First-principles data

PET-OMAD-S (machine-learned potential) predicts that TaNbC (space group P3m1) has an arithmetic mean of the Voigt and Reuss shear moduli of 89.11 GPa, a Young's modulus (Voigt–Reuss–Hill average) of 234.2 GPa, a second-order elastic constant C11 of 384.8 GPa, a second-order elastic constant C12 of 109.5 GPa, a second-order elastic constant C13 of 132.0 GPa and a second-order elastic constant C33 of 372.9 GPa.

GGA-PBEsol predicts that the VAu₈(110) surface (space group I4/mmm) (6.2 Å thick) (remark: not the ground state) has a total magnetic moment per atom of 0.28 μ_B/atom.

r²SCAN+SOC gives the InGaAs₂(112̄0) surface (space group R3̄m) (3.9 Å thick) (remark: doubtful) an E_vac − EF of 4.81 eV.

r²SCAN gives Pd₂AuSe₃ (space group P3̄m1) a N(E) within ~0.4 eV of EF of 0.330 states/eV per atom.